DFT results

According to hybrid DFT (HSE06), Sn<sub>2</sub>GeSi<sub>3</sub>N<sub>8</sub> (space group C2/m) has a theoretical largest eigenvalue gap in the neighborhood of the Fermi level of 2.361 eV and a theoretical occupied-unoccupied gap of 2.361 eV.
According to hybrid DFT (HSE06), RbHg2ScTe4 (space group I222) has a unit-cell edge length a of 7.313 Å, a unit cell dimension b of 9.203 Å, a c-axis length of 9.721 Å, a volumetric mass density of 5.290 g/cm3, an average distance from each atom to its closest neighbor of 2.838 Å and a mean separation ⟨d⟩ between scandium and its 4 closest neighbors of 2.811 Å.
According to WC, In<sub>4</sub>Ag<sub>4</sub>Se<sub>3</sub>S<sub>5</sub> (space group P1) has a reciprocal of the direction-averaged inverse hole effective mass of 0.214 m0.
At the DFT (r2SCAN) level, the Bi<sub>2</sub>In<sub>6</sub>Co (10-10) surface (space group P-62m) (6.9 Å thin film) (remark: doubtful) shows a density of states N(E) averaged over approximately E<sub>F</sub> ± 0.2 eV of 0.611 states/eV per atom.
At the HISS level, the (100) surface of BeGeN2 (space group Pna21) (10.3 Å film) shows an E<sub>vac</sub> − E<sub>VBM</sub> of 6.6 eV.
According to DFT (r2SCAN), the CuGdO<sub>3</sub> (100) surface (space group Pnma) (12.5 Å thin film) has a specific surface energy of 1.1 J/m2.
According to DFT (r2SCAN), Al<sub>4</sub>Ga<sub>2</sub>PdLa (space group P4/mmm) has a unit-cell edge length a of 4.279 Å and a c-axis length of 8.224 Å.
At the hybrid DFT (HSE06) level, VNiCo<sub>4</sub>S<sub>8</sub> (space group R3m) shows a maximum atom-resolved spin moment of 2.240 μB.
In experiments on undoped MoBaO4 (scheelite, I41/a), the optical gap is 4.3 eV (powder, solid-state synthesis at 900 C, crystallite size 154 nm, UV-Vis absorption). At the hybrid DFT (HSE06) level, the point defect Cd<sub>Mo</sub> in tetragonal MoBaO<sub>4</sub> (1-in-4 replacement) shows a theoretical largest eigenvalue gap in the neighborhood of the Fermi level of 2.951 eV, a theoretical occupied-unoccupied gap of 2.951 eV, a net magnetic moment of the simulation cell (spin only) of 4 μB and a maximum atom-resolved spin moment of 0.884 μB.
According to MS-B86bl, the orthorhombic perovskite ZnGeO<sub>3</sub> (100) surface (10.1 Å thin film) (remark: doubtful: it includes the strain energy of another functional's geometry) has a specific surface energy of 0.7 J/m2.
According to DFT (PBEsol), Cd substituting for Al in CaMgAl4 (space group F-43m) (25% Cd) has a density of states N(E) averaged over approximately E<sub>F</sub> ± 0.4 eV of 0.520 states/eV per atom.
According to hybrid DFT (HSE06), N substituting for S (next to 2 Ag and 2 Ga) in AgGa2S3I (space group Cm) (1 in 15) has a unit-cell edge length a of 12.78 Å, a unit cell dimension b of 3.734 Å, a c-axis length of 7.208 Å, a mean dopant–neighbour distance over the 4 closest atoms of 2.087 Å and an atomic volume change ΔΩ/Ω<sub>0</sub> of -3.187 %.
At the OFR2 level, Pt<sub>2</sub>IrNb<sub>3</sub> (space group P4/mmm) (remark: doubtful: it includes the strain energy of another functional's geometry) shows a ΔH<sub>f</sub> of -0.7 eV atom⁻¹.
At the rSCAN level, SnPbSSe (space group R-3m) (remark: doubtful: it includes the strain energy of another functional's geometry) shows a ΔH<sub>f</sub> of -0.5 eV atom⁻¹.
According to DFT (r2SCAN), ordered Ga<sub>0.5</sub>Al<sub>0.5</sub>N (space group Cm) has a smallest interatomic separation of 1.882 Å.
At the hybrid DFT (HSE06) level, a neutral As vacancy (site 3 of 5) in In2Ga4PAs5 (space group Cm) (36-atom cell, from the pure elements) (remark: doubtful: it includes the strain energy of another functional's geometry) shows a ΔE<sub>f</sub> of 4.1 eV.
At the DFT (r2SCAN) level, Ba9Ge4O (space group C2/m) shows a unit-cell edge length a of 19.08 Å, a unit cell dimension b of 5.592 Å and a c-axis length of 13.49 Å.
At the PET-OMat-S (machine-learned potential) level, Pd<sub>8</sub>Co (space group I4/mmm) shows a volume of 15 Å3/atom.
According to DFT (r2SCAN), the point defect V<sub>Nb</sub><sup>0</sup> (site 5 of 5) in RhNb<sub>14</sub>Ta (space group P4/mmm) (32-atom supercell) has an average outward movement of the atoms coordinating the defect site of -0.097 Å and a largest atomic shift in the host crystal of 0.150 Å.
At the DFT (r2SCAN) level, the (10-11) surface of HfMn6Sn6 (space group P6/mmm) (8.2 Å film) shows a magnetization M of 1.7 μ_B/atom.
According to hybrid DFT (HSE06), Rb2CuBr3 (space group Pnma) has a theoretical largest eigenvalue gap in the neighborhood of the Fermi level of 3.561 eV and a theoretical occupied-unoccupied gap of 3.561 eV.
According to LDA+U, VNbO<sub>4</sub> (space group Pmc2<sub>1</sub>) has a magnetization M of 0.3 μ_B/atom.
At the HSE06+D3 level, a 2D form of SnKFBr<sub>2</sub> (space group P2<sub>1</sub>/m) (1 layer thick) shows a CBM depth below vacuum of 2.5 eV.
According to DFT (PBEsol), AgAt (space group F-43m) has a volume of 37 Å3/atom.